Calculated properties

According to vdW-DF-cx, Au substituting for Cu (Au(Cu)) in CuIr4 [No. 87] (1/8 substitution) (remark: doubtful: it includes the strain energy of another functional's geometry) has a substitution energy E_sub of 1.0 eV. According to GGA-PBEsol, S substituting for P (S(P)) (site 1 of 2) in Al3P2Sb [No. 156] (1/18 substitution) (remark: doubtful) has a substitution energy E_sub of 0.1 eV. At the r²SCAN level, Pd substituting for Au in Mg2AuAg [Fm-3m] (1 in 16) (remark: doubtful) shows a substitution energy E_sub of -0.1 eV. According to r²SCAN, Mn substituting for Nb in Nb2V3Al [P63/mmc] (1 in 12) has a substitution energy E_sub of 0.8 eV. At the HSE level, P substituting for Ge (P(Ge)) (next to 1 Ge and 3 Si) in SnGeSi4 [No. 156] (1/6 substitution) shows a substitution energy E_sub of 0.8 eV. At the GGA-PBEsol level, Ga substituting for Pb (next to 4 S and 2 Se) in PbSnSSe [P2/m] (1 in 8) (remark: doubtful) shows a substitution energy E_sub of 0.7 eV. According to GGA-PBEsol, B substituting for C (B(C)) (next to 3 Ni and 6 Ti) in NiTiC [No. 189] (1/9 substitution) has a substitution energy E_sub of -0.3 eV. At the GGA-PBEsol level, Mo substituting for Ti (Mo(Ti)) in Ti2CaO4 [No. 63] (1/12 substitution) shows a substitution energy E_sub of 3.6 eV. According to rev-vdW-DF2, Tl substituting for Al (Tl(Al)) (4-fold site) in Al3ZnPd4La2 [No. 21] (1/9 substitution) (remark: doubtful: it includes the strain energy of another functional's geometry) has a substitution energy E_sub of 0.9 eV. According to GGA-PBEsol, Li substituting for Au (Li(Au)) in AuSr2 [No. 140] (1/8 substitution) has a substitution energy E_sub of 1.5 eV. According to r²SCAN+D3(BJ), Al substituting for B (Al(B)) in molybdenum triboride [No. 166] (1/24 substitution) has a substitution energy E_sub of 3.3 eV. At the MACE-MPA-0 (machine-learned potential) level, P substituting for S (P(S)) in Sc4NS [No. 12] (1/6 substitution) shows a substitution energy E_sub of 0.9 eV. At the GGA-PBEsol level, Pb substituting for Sb in ZrRuSb [F-43m] (1 in 8) shows a substitution energy E_sub of 1.6 eV. According to r²SCAN+SOC, Ge substituting for Ti (Ge(Ti)) in rock-salt titanium carbide [No. 225] (1/16 substitution) has a substitution energy E_sub of 6.2 eV. At the PET-MAD-S 1.6 (machine-learned potential) level, Br substituting for Se (Br(Se)) (6-fold site) in Y3MgBa3Se8 [No. 166] (1/16 substitution) shows a substitution energy E_sub of 1.7 eV. At the GGA-PBEsol level, Li substituting for Cd (Li(Cd)) in Cd2SrAs2 [No. 164] (1/12 substitution) (remark: doubtful) shows a substitution energy E_sub of -0.5 eV. According to PET-OMat-S+D3(BJ) (machine-learned potential), In substituting for Sr (In(Sr)) in RhScSr3O6 [No. 167] (1/12 substitution) has a substitution energy E_sub of 4.8 eV. According to GGA-PBEsol, Ge substituting for Si (Ge(Si)) (8-fold site) in Ni4V3Si4 [No. 71] (1/12 substitution) has a substitution energy E_sub of 0.6 eV. At the N12 level, Ga substituting for Zn (Ga(Zn)) in ZnIr4La2Ge3 [No. 115] (1/4 substitution) (remark: doubtful: it includes the strain energy of another functional's geometry) shows a substitution energy E_sub of -0.6 eV. According to GAM, Zn substituting for Ga (Zn(Ga)) in GaNi4Sc2Ge3 [No. 115] (1/4 substitution) (remark: doubtful: it includes the strain energy of another functional's geometry) has a substitution energy E_sub of 0.8 eV. According to MS1, Cl substituting for Se (Cl(Se)) (3-fold site) in Cd2BaCs2Se4 [No. 12] (1/12 substitution) (remark: doubtful: it includes the strain energy of another functional's geometry) has a substitution energy E_sub of 0.2 eV. According to HSE, Ni substituting for Cu (Ni(Cu)) in Zn2Cu2Sr3As4 [No. 164] (1/6 substitution) has a substitution energy E_sub of 0.4 eV. According to GGA-PBEsol, Cl substituting for O (Cl(O)) in RuLaBa2O6 [No. 148] (1/18 substitution) (remark: not the ground state) has a substitution energy E_sub of 1.2 eV. At the PET-OMat-S (machine-learned potential) level, Mn substituting for Cu (site 1 of 2) in LaCu6In6 [C2/m] (1 in 12) shows a substitution energy E_sub of 0.4 eV.